{"formula": "monoclinic Hf₂Zr₂S₅O", "sg": "Cm", "xc": "MACE-MPA-0 (machine-learned potential)", "GH [GPa]": 43.12, "modulus of elasticity (Hill average) [GPa]": 108.2, "ω_max(Γ) of the simulation cell [cm-1]": 363.4, "ν_VRH": 0.255, "vL (polycrystal) [km/s]": 4.556, "polycrystalline shear wave velocity [km/s]": 2.613}
{"formula": "CsBH4", "sg": "F-43m", "case": "(001) surface, 7.2 Å film", "xc": "HLE17", "ionization potential [eV]": 8.08}
{"formula": "hexagonal UIrAl(10-10) surface", "sg": "P-62m", "case": "5.9 Å film", "xc": "MACE-MPA-0 (machine-learned potential)", "surface energy [J m⁻²]": 1.64}
{"formula": "monoclinic Ag₅F₆", "sg": "C2/m", "case": "V(Ag)⁰ defect (site 1 of 3), 33-atom cell, Ag-rich", "xc": "PET-OMAD-S (machine-learned potential)", "defect formation energy [eV]": 0.45}
{"formula": "In4P3Sb", "sg": "Pmm2", "case": "Pb substituting for In (next to 2 P and 2 Sb), 1 in 16", "xc": "DFT (LDA)", "theoretical energy gap between occupied and unoccupied states [eV]": 0.000}
{"formula": "trigonal SnPt₄Se₁₀", "sg": "P-3m1", "case": "Pb(Sn) defect, 1 in 4", "xc": "optPBE-vdW", "average DOS within approximately ±0.4 eV of the Fermi level [states/eV per atom]": 0.222}
{"formula": "hexagonal Mg₂Cu₃Zn", "sg": "P6₃/mmc", "case": "Al(Zn) defect, 1 in 6", "xc": "hybrid DFT (HSE06)", "average DOS within approximately ±0.4 eV of the Fermi level [states/eV per atom]": 0.278}
{"formula": "monoclinic Cs₂SrSn₂S₄", "sg": "C2/m", "xc": "PET-OMAD-S (machine-learned potential)", "cell volume per atom [Å^3/atom]": 31.0}
{"formula": "CaAg5F8", "sg": "I-4", "case": "Au substituting for Ag (4-fold site), 1 in 10", "xc": "WC", "average DOS within approximately ±0.4 eV of the Fermi level [states/eV per atom]": 0.255}
{"formula": "SnGe9Si6", "sg": "R3m", "xc": "hybrid DFT (HSE06)", "theoretical largest spacing between adjacent energy levels near the Fermi level [eV]": 0.802, "theoretical energy gap between occupied and unoccupied states [eV]": 0.802}
{"formula": "monoclinic MgCdSe₂", "sg": "Cm", "case": "Li(Cd) defect (site 2 of 2), 1 in 8", "xc": "DFT (r2SCAN)", "cell length a [Å]": 14.17, "cell length b [Å]": 4.225, "cell parameter along the c axis [Å]": 7.381, "mean distance between the dopant and its 4 nearest neighbours [Å]": 2.554, "atomic volume change ΔΩ/Ω0 [%]": -1.125}
{"formula": "tetragonal TiRhPtAu", "sg": "I-4m2", "xc": "DFT-PBEsol", "lowest zone-centre optic mode frequency (negative when imaginary) [cm-1]": 115.1}